Simulation summary

crystal; symmetry; functional; result
cubic YAg3Pd4O12; Im-3; DFT (r2SCAN); "mean Bader charge (Ag) 1.09 e; mean Bader charge (Y) 2.30 e; mean Bader charge (Pd) 1.38 e; mean Bader charge (O) -0.92 e"
rhombohedral Ag2Ga13; R-3m; DFT (r2SCAN); "mean Bader charge (Ag) -0.08 e; mean Bader charge (Ga) 0.01 e"
SrPd2Al9; P6/mmm; DFT (r2SCAN); "mean Bader charge (Sr) 1.35 e; mean Bader charge (Pd) -4.45 e; mean Bader charge (Al) 0.84 e"
ZrPdAl2; P4/mmm; DFT (r2SCAN); "mean Bader charge (Zr) 0.78 e; mean Bader charge (Pd) -2.02 e; mean Bader charge (Al) 0.62 e"
Rb3Ca2Cl7; I4/mmm; r2SCAN+rVV10; "mean Bader charge (Rb) 0.89 e; mean Bader charge (Ca) 1.58 e; mean Bader charge (Cl) -0.83 e"
Y2PdTe; Cmcm; r2SCAN+rVV10; "mean Bader charge (Y) 1.66 e; mean Bader charge (Pd) -1.85 e; mean Bader charge (Te) -1.47 e"
RbAuI3; C2/m; r2SCAN+rVV10; "mean Bader charge (Rb) 0.85 e; mean Bader charge (Au) 0.06 e; mean Bader charge (I) -0.30 e"
triclinic Cd2P2O7; P-1; DFT (r2SCAN); "mean Bader charge (Cd) 1.46 e; mean Bader charge (P) 3.87 e; mean Bader charge (O) -1.52 e"